## SiI/Mo(321) adsorption system
rev-vdW-DF2 results
nearest-neighbour Si_ads–Mo_surf distance: 2.46 Å
d_Si–I of the adsorbed species: 2.48 Å